Relaxed structures from a DFT study of In on Zn's site next to a vacancy of O in ZnO (P63mc)

They can include metastable forms and reference structures, such as a clean host or a free molecule. Learned potentials proposed many of the starting structures, and made any amorphous part.

A periodic cell (InO69Zn69, charge +2, net moment 1 μB), relaxed in HSE06:
139
Lattice="0 11.2078 -5.2115 8.0885 -8.4059 -5.2115 -8.0885 -8.4059 -5.2115" pbc="T T T"
O 0.001 -3.745 -13.662
Zn -1.635 -4.634 -13.032
Zn 1.639 -4.626 -13.029
Zn -3.219 -1.868 -13.032
Zn 0.003 -1.874 -13.018
Zn 3.224 -1.861 -13.023
Zn 0.002 -7.17 -12.923
O 0 -13.071 -11.062
O 1.591 -10.262 -11.058
O 3.221 -7.476 -11.055
O -1.607 -4.682 -11.06
O 1.613 -4.682 -11.058
O -3.217 -1.878 -11.052
O -4.848 0.947 -11.057
O 4.853 0.934 -11.053
O -1.608 -10.273 -11.05
O -3.22 -7.476 -11.047
O 0.002 -7.474 -11.04
O 0.003 -1.88 -11.048
O 3.227 -1.874 -11.046
O -1.616 0.929 -11.039
O 1.618 0.93 -11.043
Zn -4.798 -0.909 -10.48
Zn 0 -14.947 -10.428
Zn -1.612 -12.166 -10.396
Zn 1.614 -12.167 -10.406
Zn -0.027 -9.322 -10.364
Zn -1.637 -6.523 -10.383
Zn 1.638 -6.524 -10.38
Zn -3.22 -3.743 -10.424
Zn 0.003 -3.74 -10.41
Zn 3.225 -3.739 -10.42
Zn -1.6 -0.936 -10.418
Zn 1.608 -0.935 -10.42
Zn 4.827 -0.926 -10.443
Zn -6.452 1.889 -10.447
Zn -3.221 1.883 -10.431
Zn 0.003 1.866 -10.42
Zn 3.23 1.868 -10.425
Zn 6.451 1.884 -10.445
O 4.844 -6.554 -8.454
O -4.851 -6.533 -8.453
O -6.494 -3.754 -8.474
O 6.477 -3.752 -8.46
O -4.854 -0.907 -8.468
O 4.854 -0.928 -8.454
O -6.458 1.869 -8.458
O -3.225 1.877 -8.452
O 6.467 1.863 -8.457
O -4.846 4.682 -8.454
O 4.85 4.677 -8.457
O -1.607 -12.138 -8.439
O 1.609 -12.137 -8.448
O -3.223 -9.334 -8.436
O -0.004 -9.331 -8.424
O 3.219 -9.342 -8.446
O -1.615 -6.527 -8.424
O 1.615 -6.529 -8.422
O -3.239 -3.732 -8.445
O 0 -3.736 -8.434
O 3.235 -3.734 -8.438
O -1.623 -0.936 -8.44
O 1.602 -0.932 -8.441
O 0.003 1.864 -8.444
O 3.244 1.859 -8.447
O -1.619 4.665 -8.444
O 1.624 4.661 -8.429
In -6.652 -1.768 -7.923
Zn -1.662 6.52 -7.864
Zn 1.662 6.518 -7.854
Zn -4.843 -10.262 -7.827
Zn -1.617 -10.276 -7.794
Zn 1.611 -10.277 -7.799
Zn 4.839 -10.27 -7.821
Zn -3.234 -7.466 -7.81
Zn -0.001 -7.461 -7.789
Zn 3.226 -7.479 -7.805
Zn -4.83 -4.686 -7.819
Zn -1.612 -4.659 -7.792
Zn 1.61 -4.661 -7.788
Zn 4.821 -4.711 -7.824
Zn -3.213 -1.877 -7.815
Zn -0.007 -1.872 -7.801
Zn 3.191 -1.868 -7.82
Zn -1.61 0.935 -7.825
Zn 1.617 0.937 -7.823
Zn 4.842 0.94 -7.803
Zn -4.817 0.981 -7.806
Zn -3.237 3.74 -7.82
Zn -0.004 3.725 -7.835
Zn 3.248 3.723 -7.83
Zn 6.214 -2.022 -7.722
O -4.864 -4.656 -5.853
O 4.863 -4.659 -5.851
O -6.469 -7.461 -5.846
O -3.237 -7.461 -5.838
O 0.002 -7.47 -5.82
O 3.237 -7.471 -5.833
O 6.471 -7.465 -5.846
O -1.615 -4.658 -5.811
O 1.617 -4.663 -5.805
O -3.256 -1.865 -5.848
O -0.002 -1.876 -5.816
O 3.252 -1.865 -5.846
O -1.628 0.928 -5.847
O 1.624 0.932 -5.845
O -3.249 3.731 -5.839
O -0.009 3.724 -5.848
O 3.256 3.726 -5.847
O -1.635 6.528 -5.835
O 1.637 6.529 -5.795
O 0.002 9.364 -5.841
Zn -0.009 7.48 -5.628
Zn 1.625 4.61 -5.276
Zn -4.85 -6.528 -5.22
Zn -1.618 -6.537 -5.215
Zn 1.621 -6.541 -5.206
Zn 4.85 -6.532 -5.224
Zn -3.244 -3.731 -5.215
Zn 0.002 -3.735 -5.172
Zn 3.245 -3.731 -5.212
Zn -4.839 -0.921 -5.192
Zn -1.627 -0.936 -5.225
Zn 1.623 -0.933 -5.226
Zn 4.839 -0.92 -5.183
Zn -0.004 1.845 -5.231
Zn -3.236 1.862 -5.219
Zn 3.239 1.857 -5.219
Zn -1.626 4.643 -5.24
O -3.253 -3.729 -3.236
O 3.252 -3.729 -3.224
O -1.635 -0.936 -3.243
O 1.631 -0.928 -3.243
O -0.004 1.845 -3.249
O 0.005 -3.737 -3.148
Zn 0 -1.816 -2.658
Zn -1.628 0.927 -2.615
Zn 1.625 0.937 -2.615
Zn -0.022 3.673 -2.603

A periodic cell (InO69Zn69, charge +3), relaxed in HSE06:
139
Lattice="0 11.2078 -5.2115 8.0885 -8.4059 -5.2115 -8.0885 -8.4059 -5.2115" pbc="T T T"
O 0.002 -9.367 -13.679
O -0.013 -3.723 -13.663
Zn -1.622 -4.668 -13.002
Zn -3.211 -1.904 -13.036
Zn -0.031 -1.803 -13.013
Zn 3.267 -1.803 -13.013
Zn -0.381 -7.707 -12.879
Zn 1.618 -4.21 -12.855
O -0.006 -13.038 -11.063
O -1.598 -10.253 -11.073
O 1.618 -10.267 -11.055
O -3.206 -7.455 -11.07
O -3.196 -1.89 -11.058
O -4.736 0.865 -11.085
O 0.008 -7.478 -11.047
O 3.228 -7.478 -11.046
O -1.59 -4.681 -11.042
O 1.618 -4.665 -11.023
O 0.017 -1.886 -11.045
O 3.219 -1.886 -11.045
O -1.583 0.917 -11.038
O 1.618 0.906 -11.034
O 4.818 0.917 -11.038
Zn -0.06 -14.867 -10.423
Zn -1.627 -12.116 -10.427
Zn 1.618 -12.133 -10.42
Zn 0.016 -9.368 -10.379
Zn -1.618 -6.521 -10.377
Zn 1.618 -6.537 -10.416
Zn -3.221 -3.758 -10.439
Zn -0.023 -3.723 -10.354
Zn 3.259 -3.722 -10.354
Zn -4.818 -1.028 -10.441
Zn -1.593 -0.948 -10.407
Zn 1.618 -0.944 -10.376
Zn 4.829 -0.948 -10.408
Zn -3.145 1.884 -10.428
Zn 0.031 1.867 -10.412
Zn 3.205 1.868 -10.412
Zn 6.381 1.884 -10.428
O -1.631 -12.122 -8.451
O -3.182 -9.312 -8.463
O -4.807 -6.509 -8.471
O 1.618 -6.534 -8.459
O -3.217 -3.755 -8.465
O 6.453 -3.755 -8.465
O -6.471 -3.738 -8.461
O -4.856 -0.961 -8.467
O -3.233 1.874 -8.458
O 6.468 1.874 -8.458
O -1.636 4.647 -8.452
O 4.871 4.647 -8.452
O -4.84 4.683 -8.452
O 1.618 -12.159 -8.443
O 0.021 -9.34 -8.428
O 3.215 -9.34 -8.428
O -1.595 -6.541 -8.426
O 4.831 -6.541 -8.426
O 0.001 -3.72 -8.398
O 3.235 -3.72 -8.398
O -1.613 -0.932 -8.423
O 1.618 -0.934 -8.392
O 4.849 -0.932 -8.423
O 0.025 1.873 -8.432
O 3.21 1.873 -8.431
O 1.618 4.665 -8.449
Zn -4.697 -10.362 -7.977
Zn -1.582 -10.266 -7.799
Zn 1.618 -10.292 -7.789
Zn 4.818 -10.266 -7.8
Zn -3.213 -7.456 -7.815
Zn 0.02 -7.475 -7.799
Zn 3.216 -7.475 -7.799
Zn -1.611 -4.68 -7.803
Zn 1.618 -4.678 -7.81
Zn 4.846 -4.68 -7.803
Zn -4.842 -4.639 -7.827
Zn -6.471 -1.896 -7.802
Zn -3.197 -1.929 -7.829
Zn 0.006 -1.861 -7.76
Zn 3.23 -1.861 -7.76
Zn 6.433 -1.929 -7.829
Zn -1.556 0.939 -7.829
Zn 1.618 0.932 -7.773
Zn 4.792 0.939 -7.828
Zn -3.231 3.738 -7.79
Zn 0.002 3.747 -7.831
Zn 3.233 3.747 -7.831
Zn -1.642 6.502 -7.825
Zn 1.618 6.514 -7.829
Zn -4.472 0.699 -7.667
In -6.471 -9.339 -5.921
O -6.471 -7.334 -5.873
O -4.848 -4.632 -5.851
O -3.255 -1.847 -5.861
O -1.647 0.951 -5.858
O -0.005 3.748 -5.854
O 3.24 3.748 -5.853
O -0.117 9.271 -5.874
O -3.252 -7.479 -5.838
O -0.001 -7.48 -5.829
O 3.237 -7.48 -5.829
O 6.488 -7.479 -5.838
O -1.634 -4.675 -5.833
O 1.618 -4.684 -5.84
O 4.869 -4.675 -5.833
O 0.004 -1.858 -5.752
O 3.232 -1.857 -5.752
O 1.618 0.924 -5.762
O -3.263 3.725 -5.831
O -1.657 6.516 -5.847
O 1.618 6.549 -5.846
Zn -4.794 -6.461 -5.212
Zn -1.611 -6.542 -5.216
Zn 1.618 -6.548 -5.209
Zn 4.846 -6.542 -5.216
Zn -0.002 -3.774 -5.239
Zn 3.238 -3.774 -5.239
Zn -3.226 -3.71 -5.215
Zn -4.869 -0.962 -5.167
Zn -1.653 -0.908 -5.238
Zn 1.618 -0.933 -5.18
Zn 4.889 -0.908 -5.237
Zn -3.235 1.885 -5.166
Zn -0.031 1.891 -5.247
Zn 3.267 1.891 -5.247
Zn -1.632 4.648 -5.227
Zn 1.618 4.659 -5.228
Zn -0.035 7.378 -5.229
O -0.01 -3.791 -3.25
O 3.245 -3.791 -3.25
O -1.671 -0.907 -3.252
O -0.046 1.897 -3.26
O -3.222 -3.716 -3.24
O 1.618 -0.934 -2.956
Zn -0.156 -1.956 -2.765
Zn 1.618 1.111 -2.765
Zn -1.64 0.95 -2.604
Zn -0.011 3.766 -2.615

A periodic cell (InO69Zn69, charge +2, net moment 1 μB), relaxed in HSE06:
139
Lattice="0 11.2078 -5.2115 8.0885 -8.4059 -5.2115 -8.0885 -8.4059 -5.2115" pbc="T T T"
O 0.003 -9.356 -13.682
O -0.012 -3.735 -13.681
Zn -1.634 -4.662 -13.022
Zn -3.23 -1.874 -13.047
Zn -0.021 -1.825 -13.034
Zn 3.257 -1.825 -13.034
Zn -0.27 -7.633 -12.936
Zn 1.618 -4.354 -12.93
O -0.002 -13.05 -11.07
O -1.611 -10.255 -11.069
O 1.618 -10.263 -11.063
O -3.223 -7.467 -11.059
O 0.008 -7.47 -11.063
O 3.229 -7.471 -11.062
O -1.6 -4.681 -11.057
O 1.618 -4.677 -11.058
O -3.209 -1.884 -11.064
O 0.011 -1.888 -11.065
O 3.225 -1.888 -11.065
O -1.594 0.918 -11.058
O 1.618 0.915 -11.056
O 4.831 0.918 -11.058
O -4.823 0.918 -11.037
Zn -0.044 -14.889 -10.454
Zn -4.826 -1.001 -10.457
Zn -1.627 -12.124 -10.44
Zn 1.618 -12.132 -10.435
Zn 0.006 -9.359 -10.401
Zn -1.629 -6.528 -10.397
Zn 1.618 -6.538 -10.416
Zn -3.227 -3.754 -10.439
Zn -0.017 -3.732 -10.389
Zn 3.253 -3.732 -10.389
Zn -1.598 -0.946 -10.426
Zn 1.618 -0.943 -10.415
Zn 4.834 -0.946 -10.426
Zn -3.166 1.878 -10.449
Zn 0.02 1.867 -10.43
Zn 3.216 1.867 -10.43
Zn 6.402 1.878 -10.449
In -6.47 1.869 -10.23
O 1.618 -12.154 -8.457
O -1.624 -12.133 -8.463
O 1.618 -6.534 -8.458
O -3.226 -3.752 -8.461
O 6.462 -3.752 -8.461
O -6.47 -3.736 -8.463
O -4.855 -0.95 -8.471
O -3.227 1.875 -8.465
O 0.012 1.873 -8.452
O 3.224 1.873 -8.452
O 6.463 1.875 -8.465
O -4.841 4.671 -8.469
O -1.62 4.665 -8.452
O 4.856 4.665 -8.452
O -3.229 -9.337 -8.441
O 0.008 -9.34 -8.443
O 3.229 -9.34 -8.443
O -4.849 -6.539 -8.443
O -1.607 -6.542 -8.439
O 4.843 -6.542 -8.439
O 0.003 -3.734 -8.431
O 3.233 -3.734 -8.431
O -1.618 -0.932 -8.446
O 1.618 -0.935 -8.44
O 4.854 -0.932 -8.447
O 1.618 4.672 -8.445
Zn -4.839 -10.279 -7.859
Zn -1.61 -10.271 -7.825
Zn 1.618 -10.283 -7.814
Zn 4.847 -10.271 -7.825
Zn -3.228 -7.468 -7.826
Zn 0.011 -7.474 -7.81
Zn 3.226 -7.474 -7.81
Zn -4.852 -4.666 -7.84
Zn -1.609 -4.677 -7.809
Zn 1.618 -4.672 -7.802
Zn 4.845 -4.677 -7.809
Zn -6.471 -1.892 -7.817
Zn -3.203 -1.912 -7.828
Zn 0.007 -1.866 -7.801
Zn 3.23 -1.866 -7.801
Zn 6.439 -1.911 -7.828
Zn -1.565 0.931 -7.82
Zn 1.618 0.93 -7.81
Zn 4.802 0.931 -7.82
Zn -3.218 3.744 -7.81
Zn 0.005 3.74 -7.825
Zn 3.231 3.74 -7.825
Zn -1.623 6.532 -7.835
Zn 1.618 6.533 -7.833
Zn -4.581 0.772 -7.723
O -4.85 -4.644 -5.858
O -3.242 -1.849 -5.857
O -1.644 6.522 -5.852
O -3.234 -7.473 -5.842
O 0.004 -7.476 -5.839
O 3.232 -7.476 -5.839
O 6.47 -7.473 -5.842
O -6.471 -7.438 -5.828
O -1.618 -4.667 -5.837
O 1.618 -4.671 -5.83
O 4.854 -4.667 -5.837
O -0.001 -1.864 -5.822
O 3.238 -1.864 -5.822
O -1.629 0.938 -5.847
O 1.618 0.93 -5.828
O -3.252 3.725 -5.846
O -0.005 3.732 -5.845
O 3.241 3.732 -5.845
O 1.618 6.538 -5.845
O -0.029 9.324 -5.826
Zn -4.808 -6.483 -5.242
Zn -1.603 -6.534 -5.219
Zn 1.618 -6.539 -5.209
Zn 4.839 -6.534 -5.219
Zn -3.225 -3.719 -5.228
Zn 0.002 -3.738 -5.212
Zn 3.234 -3.737 -5.212
Zn -4.858 -0.954 -5.189
Zn -1.62 -0.929 -5.214
Zn 1.618 -0.935 -5.203
Zn 4.857 -0.928 -5.214
Zn -3.223 1.878 -5.186
Zn -0.002 1.867 -5.218
Zn 3.238 1.867 -5.218
Zn -1.625 4.652 -5.227
Zn 1.618 4.654 -5.232
Zn -0.026 7.405 -5.246
O -3.229 -3.727 -3.251
O -0.003 -3.736 -3.225
O 3.239 -3.736 -3.225
O -1.623 -0.931 -3.23
O 1.618 -0.934 -3.197
O -0.004 1.866 -3.232
Zn -0.014 -1.873 -2.648
Zn -1.625 0.938 -2.614
Zn 1.618 0.948 -2.649
Zn 0 3.74 -2.629

A periodic cell (InO69Zn69, charge +3), relaxed in HSE06:
139
Lattice="0 11.2078 -5.2115 8.0885 -8.4059 -5.2115 -8.0885 -8.4059 -5.2115" pbc="T T T"
O -0.003 -3.749 -13.665
Zn -1.655 -4.607 -13.029
Zn 1.649 -4.599 -13.032
Zn -3.218 -1.859 -13.032
Zn -0.006 -1.886 -13.001
Zn 3.228 -1.857 -13.002
Zn -0.006 -7.003 -12.881
O -0.006 -13.073 -11.063
O -1.605 -10.281 -11.06
O -3.212 -7.484 -11.055
O 3.21 -7.473 -11.054
O -1.611 -4.679 -11.057
O 1.607 -4.683 -11.065
O -4.851 0.966 -11.067
O 1.598 -10.268 -10.998
O 0.003 -7.465 -11.046
O -3.21 -1.873 -11.05
O 0.007 -1.885 -11.042
O 3.227 -1.875 -11.037
O -1.617 0.942 -11.047
O 1.613 0.935 -11.037
O 4.851 0.933 -11.041
Zn -4.796 -0.89 -10.536
Zn -6.458 1.897 -10.456
Zn -0.012 -14.959 -10.43
Zn -1.617 -12.171 -10.385
Zn -0.053 -9.304 -10.377
Zn -1.649 -6.519 -10.376
Zn 1.637 -6.513 -10.363
Zn -3.225 -3.739 -10.434
Zn 0.001 -3.74 -10.404
Zn 3.216 -3.739 -10.413
Zn -1.587 -0.922 -10.438
Zn 1.608 -0.93 -10.422
Zn 4.827 -0.926 -10.44
Zn -3.221 1.893 -10.435
Zn 0 1.876 -10.421
Zn 3.226 1.87 -10.421
Zn 6.448 1.887 -10.446
Zn 1.589 -12.226 -10.334
O -4.842 -6.611 -8.482
O 4.83 -6.564 -8.459
O -6.494 -3.873 -8.512
O 6.468 -3.766 -8.466
O -4.76 -0.852 -8.504
O -1.56 -0.905 -8.46
O 4.838 -0.925 -8.456
O -6.456 1.88 -8.464
O -3.221 1.892 -8.458
O 0.005 1.878 -8.45
O 6.451 1.887 -8.46
O -4.844 4.699 -8.467
O -1.626 4.67 -8.455
O 4.839 4.692 -8.458
O -1.6 -12.142 -8.435
O 1.604 -12.139 -8.411
O -3.213 -9.356 -8.446
O -0.003 -9.323 -8.442
O 3.216 -9.336 -8.406
O -1.622 -6.52 -8.421
O 1.611 -6.523 -8.414
O -3.272 -3.714 -8.438
O -0.01 -3.734 -8.429
O 3.226 -3.735 -8.433
O 1.606 -0.923 -8.447
O 3.244 1.86 -8.445
O 1.62 4.663 -8.416
Zn -1.689 6.516 -7.878
Zn 1.671 6.515 -7.863
Zn -4.846 -10.254 -7.838
Zn -1.606 -10.28 -7.798
Zn 1.597 -10.269 -7.786
Zn 4.837 -10.275 -7.798
Zn -3.214 -7.504 -7.813
Zn -0.004 -7.458 -7.788
Zn 3.215 -7.467 -7.778
Zn -4.771 -4.822 -7.835
Zn -1.614 -4.658 -7.788
Zn 1.6 -4.658 -7.772
Zn 4.799 -4.733 -7.825
Zn -3.076 -1.862 -7.827
Zn 0.024 -1.873 -7.796
Zn 3.171 -1.867 -7.823
Zn 1.612 0.945 -7.833
Zn 4.841 0.942 -7.808
Zn -4.815 1.034 -7.794
Zn -1.603 0.961 -7.829
Zn -0.017 3.732 -7.842
Zn 3.248 3.72 -7.838
Zn -3.239 3.753 -7.823
In -6.092 -2.098 -7.731
Zn 6.075 -2.101 -7.682
O -6.474 -7.45 -5.855
O 6.46 -7.463 -5.853
O 4.86 -4.653 -5.855
O -4.888 -4.634 -5.884
O -3.291 -1.856 -5.876
O -1.643 0.924 -5.854
O 1.612 0.927 -5.855
O -0.027 3.716 -5.854
O -0.004 -7.461 -5.823
O 3.229 -7.465 -5.815
O -3.244 -7.45 -5.847
O 1.606 -4.658 -5.789
O -1.63 -4.644 -5.809
O -0.015 -1.882 -5.812
O 3.25 -1.868 -5.85
O -3.261 3.734 -5.844
O 3.259 3.717 -5.848
O -1.643 6.526 -5.844
O 1.635 6.529 -5.76
Zn -0.014 7.484 -5.768
O -0.001 9.374 -5.85
Zn 3.234 1.837 -5.251
Zn 1.612 4.597 -5.337
Zn -4.854 -6.525 -5.227
Zn -1.623 -6.531 -5.224
Zn 1.611 -6.539 -5.196
Zn 4.846 -6.527 -5.222
Zn -3.26 -3.723 -5.22
Zn -0.008 -3.735 -5.155
Zn 3.24 -3.73 -5.209
Zn -1.636 -0.934 -5.23
Zn 1.618 -0.935 -5.236
Zn 4.834 -0.921 -5.186
Zn -0.014 1.837 -5.239
Zn -3.237 1.872 -5.222
Zn -1.637 4.646 -5.248
Zn -4.804 -0.871 -5.117
O -1.654 -0.943 -3.255
O 1.626 -0.938 -3.256
O -0.018 1.824 -3.257
O -3.269 -3.72 -3.248
O 3.251 -3.726 -3.218
O -0.001 -3.738 -3.113
Zn -0.01 -1.797 -2.673
Zn -1.645 0.915 -2.618
Zn 1.609 0.918 -2.622
Zn -0.068 3.636 -2.594

A periodic cell (InO69Zn69, charge +1), relaxed in HSE06:
139
Lattice="0 11.2078 -5.2115 8.0885 -8.4059 -5.2115 -8.0885 -8.4059 -5.2115" pbc="T T T"
O 0 -3.741 -13.661
Zn 0.002 -7.446 -13.015
Zn -1.612 -4.677 -13.034
Zn 1.617 -4.666 -13.031
Zn -3.223 -1.878 -13.038
Zn 0.001 -1.871 -13.029
Zn 3.226 -1.87 -13.032
O 0 -13.073 -11.06
O -1.605 -10.266 -11.063
O 1.59 -10.259 -11.073
O -0.001 -7.485 -11.061
O 3.228 -7.473 -11.056
O -1.611 -4.679 -11.059
O 1.615 -4.677 -11.055
O -3.225 -1.875 -11.056
O 0.002 -1.873 -11.052
O 3.234 -1.871 -11.05
O -4.849 0.94 -11.054
O 4.852 0.933 -11.053
O -3.229 -7.474 -11.048
O -1.618 0.93 -11.04
O 1.619 0.93 -11.043
Zn -4.818 -0.922 -10.457
Zn 0 -14.943 -10.427
Zn -1.616 -12.145 -10.42
Zn 1.615 -12.142 -10.426
Zn -0.02 -9.327 -10.36
Zn -1.62 -6.535 -10.412
Zn 1.619 -6.535 -10.413
Zn -3.225 -3.743 -10.427
Zn 0.001 -3.738 -10.421
Zn 3.229 -3.74 -10.424
Zn -1.609 -0.938 -10.418
Zn 1.615 -0.938 -10.419
Zn 4.838 -0.93 -10.434
Zn -6.46 1.878 -10.434
Zn -3.228 1.879 -10.429
Zn 0.001 1.866 -10.421
Zn 3.232 1.87 -10.425
Zn 6.459 1.874 -10.436
O 1.614 -12.137 -8.454
O 3.226 -9.339 -8.452
O -6.496 -3.707 -8.455
O -4.89 -0.928 -8.455
O 4.863 4.658 -8.451
O -1.613 -12.138 -8.448
O -3.23 -9.333 -8.444
O -0.004 -9.334 -8.414
O -4.859 -6.519 -8.444
O -1.616 -6.532 -8.441
O 1.614 -6.535 -8.441
O 4.852 -6.536 -8.446
O -3.242 -3.732 -8.449
O -0.002 -3.735 -8.443
O 3.237 -3.733 -8.444
O 6.479 -3.721 -8.447
O -1.634 -0.94 -8.439
O 1.622 -0.939 -8.44
O 4.888 -0.938 -8.446
O 6.492 1.833 -8.449
O -6.481 1.85 -8.448
O -3.231 1.872 -8.449
O 0.002 1.862 -8.441
O 3.245 1.859 -8.446
O -4.858 4.667 -8.449
O -1.619 4.671 -8.438
O 1.623 4.666 -8.433
In -6.81 -1.672 -7.962
Zn -4.847 -10.27 -7.826
Zn -1.625 -10.277 -7.8
Zn 1.619 -10.277 -7.804
Zn 4.843 -10.273 -7.824
Zn -3.239 -7.46 -7.818
Zn -0.002 -7.458 -7.795
Zn 3.231 -7.471 -7.818
Zn -4.858 -4.652 -7.818
Zn -1.62 -4.662 -7.811
Zn 1.615 -4.665 -7.81
Zn 4.846 -4.673 -7.82
Zn -3.252 -1.873 -7.816
Zn -0.005 -1.868 -7.813
Zn 3.236 -1.869 -7.818
Zn 6.445 -1.884 -7.806
Zn -1.615 0.93 -7.82
Zn 1.62 0.931 -7.819
Zn 4.85 0.934 -7.809
Zn -4.833 0.96 -7.815
Zn -3.238 3.74 -7.819
Zn -0.002 3.729 -7.827
Zn 3.245 3.728 -7.825
Zn -1.629 6.535 -7.83
Zn 1.631 6.532 -7.829
O -6.472 -7.471 -5.842
O -3.237 -7.464 -5.84
O 0 -7.469 -5.822
O 3.236 -7.472 -5.839
O 6.473 -7.474 -5.842
O -4.861 -4.661 -5.844
O -1.619 -4.664 -5.83
O 1.619 -4.668 -5.828
O 4.859 -4.666 -5.842
O -3.249 -1.868 -5.842
O -0.002 -1.87 -5.831
O 3.244 -1.868 -5.84
O -1.625 0.929 -5.841
O 1.622 0.931 -5.839
O -3.24 3.735 -5.838
O -0.005 3.728 -5.842
O 3.245 3.73 -5.843
O -1.613 6.54 -5.822
O 1.623 6.536 -5.814
O 0.001 9.335 -5.827
Zn -0.006 7.476 -5.325
Zn -4.855 -6.531 -5.218
Zn -1.62 -6.534 -5.209
Zn 1.621 -6.537 -5.207
Zn 4.853 -6.537 -5.22
Zn -3.239 -3.736 -5.211
Zn 0 -3.736 -5.201
Zn 3.239 -3.736 -5.21
Zn -4.856 -0.932 -5.214
Zn -1.624 -0.939 -5.217
Zn 1.619 -0.937 -5.217
Zn 4.851 -0.931 -5.205
Zn -3.238 1.865 -5.213
Zn -0.003 1.852 -5.224
Zn 3.237 1.862 -5.211
Zn 1.623 4.634 -5.248
Zn -1.621 4.654 -5.222
O -3.242 -3.738 -3.229
O 0.003 -3.738 -3.207
O 3.244 -3.738 -3.225
O -1.623 -0.938 -3.233
O 1.621 -0.934 -3.233
O -0.002 1.859 -3.242
Zn 0 -1.856 -2.623
Zn -1.623 0.929 -2.612
Zn 1.622 0.935 -2.611
Zn -0.013 3.702 -2.608
